First-principles data

Formula; Case; Functional; Remark; Integrated IR absorption intensity per cell, polarised along the surface normal [km/mol]
(101)-oriented alpha-cristobalite SiO2 with 4.9 Q3 Si-OH surface sites per nm²; band of the O-H stretch of OH bonded to Si (one mode per cell) at the reacting site before the step Mg-O-H* + HfCl4 → Mg-O-HfCl3* + HCl (earlier: MgCp2 binds at O-H and loses Cp as CpH, then H2O replaces the grafted group's Cp with OH, releasing CpH), 1.6 nm² cell; rev-vdW-DF2; "not checked against measurements; other bonds also changed, which the equation doesn't show"; 3.3
bare β-Si3N4(0001); "band of the antisymmetric deformation of CH3 bonded to Si (mixed with the umbrella of CH3 bonded to N; 5 modes per cell) at the reacting site after the step SiMe3(NMe2) → SiMe3* + NMe2*, 1.5 nm² cell"; rev-vdW-DF2; "not checked against measurements; the product may have lower forms"; 6.2